PBEsol gives the Au-Cu-Sn compound Au<sub>2</sub>CuSn<sub>3</sub> (P-3m1, #164) (-0.75% [0001] uniaxial strain) a density of states within about 0.4 eV of the Fermi level of 0.344 states/eV per atom, an energy relative to the unstrained cell of 0.577 meV/atom and a uniaxial stress, positive in tension of -1.121 GPa.